First-principles data

Compound	Space group	System	Theory	Remark	Result
thiospinel magnesium thiochromite	-	with the lattice vectors of CdCr2S4	r²SCAN	-	mean distance to the nearest neighbour 2.447 Å; mean distance from the Mg site to its 4 nearest neighbours 2.458 Å
SnSi2O6	C222	on the lattice of GeSi2O6	r²SCAN	-	mean distance to the nearest neighbour 1.624 Å; mean distance from the Sn site to its 4 nearest neighbours 1.910 Å
cadmium titanate (CdTiO3)	Imma, orthorhombic	with the lattice vectors of ZnTiO3	PBEsol	-	mean distance to the nearest neighbour 1.941 Å; mean distance from the Cd site to its 5 nearest neighbours 2.223 Å
TiMoSe4	P-6m2, hexagonal	shear strain of +2.25% between the [0001] and [11-20] directions	PBE+D3(BJ)	-	mean distance to the nearest neighbour 2.536 Å; shortest distance from Ti to its first shell of neighbours 2.531 Å; longest distance from Ti to its first shell of neighbours 2.544 Å
WHfS2Se2	P3m1, trigonal	with the lattice vectors of WMoS2Se2	r2SCAN+D3(BJ)	-	mean distance to the nearest neighbour 2.476 Å; mean distance from the Hf site to its 6 nearest neighbours 2.529 Å
Pb3GeSn2	Imm2, orthorhombic	shear strain of +4.5% between the [100] and [010] directions	PBE	-	mean distance to the nearest neighbour 2.870 Å; shortest distance from Ge to its first shell of neighbours 2.768 Å; longest distance from Ge to its first shell of neighbours 2.837 Å
CoNiSi2	Pmc2_1, orthorhombic	+3% biaxial strain parallel to (010), zero out-of-plane strain	PBE	-	mean distance to the nearest neighbour 2.315 Å; shortest distance from Si to its first shell of neighbours 2.300 Å; longest distance from Si to its first shell of neighbours 2.702 Å
BaCaTi2O6	P4mm, tetragonal	+3% biaxial strain parallel to (001), zero out-of-plane strain	PBE	-	mean distance to the nearest neighbour 2.044 Å; shortest distance from Ba to its first shell of neighbours 2.762 Å; longest distance from Ba to its first shell of neighbours 2.894 Å
wurtzite AlN	P63mc	+3% uniaxial strain along [11-20], other dimensions held	PBEsol	-	mean distance to the nearest neighbour 1.906 Å; shortest distance from N to its first shell of neighbours 1.906 Å; longest distance from N to its first shell of neighbours 1.917 Å
TaNbCo6	P-6m2	+3.6% uniaxial strain along [1-100], other dimensions held	PBEsol	-	mean distance to the nearest neighbour 2.466 Å; shortest distance from Nb to its first shell of neighbours 2.552 Å; longest distance from Nb to its first shell of neighbours 2.624 Å
TiTaAl4	Imma, orthorhombic	+2.4% biaxial strain parallel to (100), zero out-of-plane strain	PBEsol	-	mean distance to the nearest neighbour 2.745 Å; shortest distance from Ta to its first shell of neighbours 2.764 Å; longest distance from Ta to its first shell of neighbours 3.129 Å
ZnCu2O3	-	2D sheet	PBE	-	mean distance to the nearest neighbour 1.961 Å; height between the outermost atoms 0.396 Å; lattice constant a 5.554 Å; lattice constant b 16.61 Å; mean distance from the Cu site to its 4 nearest neighbours 1.954 Å
cadmium sulfide (CdS)	P6_3mc, hexagonal	shear strain of +1.2% between the [11-20] and [1-100] directions	PBE	-	mean distance to the nearest neighbour 2.567 Å; shortest distance from Cd to its first shell of neighbours 2.567 Å; longest distance from Cd to its first shell of neighbours 2.571 Å
ZrVSi2	Pmn2_1, orthorhombic	shear strain of +3.6% between the [001] and [010] directions	LDA	-	mean distance to the nearest neighbour 2.474 Å; shortest distance from Zr to its first shell of neighbours 2.628 Å; longest distance from Zr to its first shell of neighbours 2.930 Å
SnPbSi	Cm, monoclinic	with the lattice vectors of SnGeSi	PBE	-	mean distance to the nearest neighbour 2.419 Å; mean distance from the Pb site to its 4 nearest neighbours 2.664 Å
ZrTi3O8	Cm, monoclinic	shear strain of +1.5% between the [001] and [010] directions	PBE	doubtful: the cells may differ in a second way, such as a distortion that only some of them made, so their differences needn't come from the stated change	mean distance to the nearest neighbour 1.931 Å; shortest distance from Zr to its first shell of neighbours 2.018 Å; longest distance from Zr to its first shell of neighbours 2.193 Å
BeSnO2	I-42d, tetragonal	with the lattice vectors of BeZnO2	PBEsol	-	mean distance to the nearest neighbour 1.699 Å; mean distance from the Sn site to its 4 nearest neighbours 2.201 Å
potassium chloride (KCl)	-	-3.6% biaxial strain parallel to (001), zero out-of-plane strain	PBE	-	mean distance to the nearest neighbour 3.076 Å; shortest distance from K to its first shell of neighbours 3.076 Å; longest distance from K to its first shell of neighbours 3.191 Å
cuprite (cuprous oxide)	-	+2.4% biaxial strain parallel to (110), zero out-of-plane strain	PBE	-	mean distance to the nearest neighbour 1.895 Å; shortest distance from Cu to its first shell of neighbours 1.893 Å; longest distance from Cu to its first shell of neighbours 1.898 Å
Mg6S3Te2Se	P31m, trigonal	+1% biaxial strain parallel to (0001), zero out-of-plane strain	PBE	-	mean distance to the nearest neighbour 2.551 Å; shortest distance from Te to its first shell of neighbours 2.760 Å; longest distance from Te to its first shell of neighbours 2.836 Å
Sb2OTe2	-	2D sheet, in-plane strain: +0.75%, biaxial	PBE	-	mean distance to the nearest neighbour 2.499 Å; height between the outermost atoms 4.089 Å; shortest distance from Te to its first shell of neighbours 2.787 Å; longest distance from Te to its first shell of neighbours 3.084 Å
Fe2Co2Ni	I4mm, tetragonal	shear strain of +2.4% between the [110] and [001] directions	PBEsol	-	mean distance to the nearest neighbour 2.374 Å; shortest distance from Fe to its first shell of neighbours 2.378 Å; longest distance from Fe to its first shell of neighbours 2.808 Å
LaLuO3	P3m1	-	PBE	doubtful	mean distance to the nearest neighbour 2.279 Å; shortest distance from O to its first shell of neighbours 2.143 Å
Ba2CaSn3O9	P-3m1	on the lattice of Ba2CaTi3O9	r²SCAN	-	mean distance to the nearest neighbour 2.131 Å; mean distance from the Sn site to its 6 nearest neighbours 1.975 Å